Calculated properties

gaseous MoO(OH), name: hydroxooxomolybdenum
functional: binary-encounter-Bethe (BEB) theory on G0W0 levels//ωB97X-D3(BJ)
remark: not checked against measurements
electron-impact ionization rate constant (Maxwellian EEDF, Te = 2 eV): 4e-16 m³/s
electron-impact ionization rate constant (Maxwellian EEDF, Te = 3 eV): 2.6e-15 m³/s
electron-impact ionization rate constant (Maxwellian EEDF, Te = 5 eV): 1.4e-14 m³/s
electron-impact ionization rate constant (Maxwellian EEDF, Te = 10 eV): 6.7e-14 m³/s

gaseous RhOI2, name: diiodooxorhodium
functional: binary-encounter-Bethe (BEB) theory on G0W0 levels//ωB97X-D3(BJ)
remark: not checked against measurements
electron-impact ionization rate constant (Maxwellian EEDF, Te = 2 eV): 7.4e-16 m³/s
electron-impact ionization rate constant (Maxwellian EEDF, Te = 3 eV): 5.5e-15 m³/s
electron-impact ionization rate constant (Maxwellian EEDF, Te = 5 eV): 3.1e-14 m³/s
electron-impact ionization rate constant (Maxwellian EEDF, Te = 10 eV): 1.4e-13 m³/s